DFT results

[r2SCAN+rVV10] CaF2(111), top Ca atom (originally bonded to 7 F) carrying 1 I (the surface has 1 F fewer), 1.52 nm² cell: QTAIM charge of the Ca atom = 1.67 e, displacement of the Ca atom toward the vacuum = 0.01 angstrom, shortest calcium–surface bond length = 2.29 angstrom, number of bonds anchoring the calcium atom to the surface that remain = 6